First-principles data

1. Rb2CaThTe4 (space group P2/m): optB88-vdW volume 39.0 Å³/atom
2. monoclinic AlBN₂ (space group Pm), +2% strain along the [100] axis, no transverse cell relaxation: r2SCAN+rVV10 mean distance to the nearest neighbour 1.530 Å, shortest distance from N to its first shell of neighbours 1.372 Å, longest distance from N to its first shell of neighbours 1.609 Å
3. tetragonal Sr₂CoO₂Cl₂ (space group I4/mmm): HISS magnetic moment 0.43 μB/atom
4. C54 RuAl₂, (100)-plane biaxial strain: +0.5%: DFT-PBEsol volume 13.8 Å³/atom
5. monoclinic Li₃AgGe₂O₆ (space group P2₁): DFT-HSE06 density 4.265 g/cm³, mean distance to the nearest neighbour 1.850 Å, lattice constant a 6.436 Å, lattice constant b 4.462 Å, lattice constant c 10.03 Å, β of the conventional cell 91.11 °
6. rhombohedral BaAuZnIn (space group R3m): sX-LDA calculated band gap 0.00 eV
7. rhombohedral CdZn₂In₂O₆ (space group R3m), (112̄0)-plane biaxial strain: -1.5%: DFT-HSE06 lowest optical phonon at the zone centre (negative if imaginary) 43.91 cm⁻¹
8. Hf2SnS2Se4 (space group P3m1), +1% uniaxial strain along [11-20]: TASK calculated band gap 1.12 eV
9. Li2Nb2Se3S (space group P3m1), -3% uniaxial strain along [11-20]: PET-OMAD-S+D3(BJ) (machine-learned potential) lowest optical phonon at the zone centre (negative if imaginary) 55.24 cm⁻¹
10. dolomite-type SrMgC₂O₆, (0001)-plane biaxial strain: -2%: HISS+SOC calculated band gap 8.10 eV
11. hexagonal nickel dioxide (space group P6₃mc), (0001)-plane biaxial strain: +1.5%: HSE06+D3 lattice constant a 2.802 Å, density 4.908 g/cm³, mean distance to the nearest neighbour 1.858 Å, shortest distance from Ni to its first shell of neighbours 1.858 Å, longest distance from Ni to its first shell of neighbours 1.858 Å, strain normal to the (0001) plane -1.197 %
12. monoclinic Ge₄SnSi₂C (space group Pm): DFT-r2SCAN volume 20.2 Å³/atom
13. rhombohedral Sr₂Au₃Sn (space group R3̄m): DFT-r2SCAN resistivity at 300 K 23.1 μΩ cm
14. GeCl4 (space group C2/c), at 3 GPa: PET-MAD-S 1.6+D3(BJ) (machine-learned potential) lowest optical phonon at the zone centre (negative if imaginary) 58.77 cm⁻¹
15. tetragonal InGaAsSb (space group P4mm), (001)-plane biaxial strain: +0.75%: DFT-r2SCAN density of states within about 0.2 eV of the Fermi level 0.345 states/eV per atom, mean Fermi velocity 8.396 10⁵ m/s, Drude plasma energy (mean over directions) 5.345 eV, Drude plasma energy (in the basal plane) 6.389 eV, Drude plasma energy (along c) 2.019 eV, resistivity times mean free path, ρλ (mean over directions) 16.66 10⁻¹⁶ Ω m²
16. D022 tantalum trialuminide, (001)-plane biaxial strain: +2%: EAM (force field) (remark: without LO-TO splitting) highest zone-center phonon 273 cm-1